{"formula": "Zn₂SnGeO₆", "sg": "R3", "xc": "DFT (LDA)", "mean electron effective mass [electron masses]": 0.22}
{"formula": "W₂S₃Te", "sg": "P2/m", "case": "2D slab, 2 ML", "xc": "rVV10", "remark": "doubtful", "mean electron effective mass [electron masses]": 0.60}
{"formula": "rubidium thallium gold iodide RbTlAu₂I₄", "sg": "I222", "xc": "DFT-r2SCAN", "remark": "doubtful", "mean electron effective mass [electron masses]": 1.08}
{"formula": "1T-hafnium disulfide", "sg": "P3̄m1", "case": "2D slab, thickness 1 layer", "xc": "DFT (LDA)", "mean electron effective mass [electron masses]": 0.42}
{"formula": "InAl4N4As", "sg": "I-4", "xc": "mBEEF", "mean electron effective mass [electron masses]": 0.24}
{"formula": "zinc cyanamide", "sg": "R3̄m", "xc": "DFT (LDA)", "mean electron effective mass [electron masses]": 0.64}
{"formula": "lithium rhodium selenide LiRhSe₂", "sg": "P3̄m1", "xc": "N12", "remark": "doubtful", "mean electron effective mass [electron masses]": 0.26}
{"formula": "magnesium silver chloride MgAgCl₃", "sg": "R3̄", "xc": "r2SCAN-L", "mean electron effective mass [electron masses]": 0.37}
{"formula": "strontium magnesium zinc oxide SrMgZn₃O₅", "sg": "Cm", "xc": "DFT-PBEsol", "mean electron effective mass [electron masses]": 0.25}
{"formula": "lead copper oxide PbCu₂O₂", "sg": "I4₁/amd", "xc": "DFT-r2SCAN", "mean electron effective mass [electron masses]": 0.36}
{"formula": "magnesium mercury zinc selenide Mg₂HgZn₂Se₅", "sg": "R3m", "xc": "HSE03", "mean electron effective mass [electron masses]": 0.13}
{"formula": "Rb2KTcO4", "sg": "I-4", "xc": "DFT-PBEsol", "mean electron effective mass [electron masses]": 1.55}
{"formula": "Ga₅Sb₃Se₃", "sg": "Pmm2", "xc": "DFT-r2SCAN", "remark": "doubtful", "mean electron effective mass [electron masses]": 0.19}
{"formula": "Cs₂ThH₂S₄", "sg": "P1̄", "xc": "DFT-r2SCAN", "remark": "doubtful", "mean electron effective mass [electron masses]": 0.86}
{"formula": "TiP2O6F2", "sg": "P-3m1", "case": "sheet, 1 layer", "xc": "DFT-r2SCAN", "mean electron effective mass [electron masses]": 1.04}
{"formula": "Y2SSeH2", "sg": "P-3m1", "xc": "SG4", "mean electron effective mass [electron masses]": 0.28}
{"formula": "PbAt₂", "sg": "R3̄m", "case": "2D slab, 2 ML", "xc": "TASK", "mean electron effective mass [electron masses]": 0.25}
{"formula": "Zn3HgV4O14", "sg": "C2", "xc": "DFT-PBEsol", "mean electron effective mass [electron masses]": 2.39}
{"formula": "Ca3PBr2Cl", "sg": "P4/mmm", "xc": "LAK", "mean electron effective mass [electron masses]": 0.45}
{"formula": "Na₄Ag₂SbBi", "sg": "Amm2", "xc": "BEEF-vdW", "mean electron effective mass [electron masses]": 0.18}
{"formula": "NaLi₂WO₃F₃", "sg": "R3", "xc": "DFT-PBEsol", "mean electron effective mass [electron masses]": 4.66}
{"formula": "InAl2Se3", "sg": "C2/m", "xc": "rev-vdW-DF2", "mean electron effective mass [electron masses]": 0.29}
{"formula": "aluminum indium oxide AlIn₃O₄", "sg": "Amm2", "xc": "rSCAN", "mean electron effective mass [electron masses]": 0.22}
{"formula": "Sr₄SiGe₃F₄", "sg": "Pm", "xc": "TASK", "mean electron effective mass [electron masses]": 0.29}